First-principles data

When CsUTe6 [Pnma, No. 62] is calculated with r2SCAN+rVV10, the number of electrons in occupied 5p states per Cs atom is 6.0, the centre of gravity of the occupied Cs 5p states with respect to the top of the valence band is -8.85 eV, the number of electrons in occupied 6d states per U atom is 2.7, the number of electrons in occupied 5f states per U atom is 2.9, the centre of gravity of the occupied U 5f states with respect to the top of the valence band is -0.86 eV and the number of electrons in occupied 5s states per Te atom is 1.8.
We ran r2SCAN on Mg2Ir2B [Cmmm, No. 65] and found that its ε_2^inter(0.5 eV) is 15, its ε_2^inter(0.75 eV) is 18, its ε_2^inter(1 eV) is 9.5, its ε_2^inter(1.25 eV) is 13, its ε_2^inter(1.5 eV) is 15 and its ε_2^inter(2 eV) is 13.